{"formula": "Pca21-phase ZrO₂ doped with 6.25% La and 3.12% Si (cation-site basis) and containing 1.56% compensating O vacancies (O-site basis)", "case": "zero stress, one Zr₂₉La₂SiO₆₃ SQS supercell, coherent switching path through the t-phase", "xc": "HSE06 on r2SCAN+rVV10 geometries", "computed band gap (at the transition state) [eV]": 5.17}